Calculated properties

At the DFT-PBEsol level, cubic LaMn7O12 shows a volume per atom of 10.1 Å³ per atom.
According to SCAN, YGa2AlN4 (space group I-4) has a computed lowest direct band-gap energy E_dir of 2.954 eV.
At the MACE-MPA-0 (machine-learned potential) level, Sc2GaAlN4 (space group I-4) shows a bulk modulus B_0 of 138 GPa.
At the DFT-PBEsol level, Pt5Au (space group P-62m) shows an elastic stiffness coefficient c33 of 358.9 GPa, an elastic stiffness coefficient c44 of 30.54 GPa, a polycrystalline Poisson's ratio ν (Hill average) of 0.409, a longitudinal sound velocity v_l (polycrystalline) of 3.943 km s⁻¹, a shear sound speed (polycrystalline) of 1.547 km s⁻¹ and a Θ_D (elastic) of 209.7 K.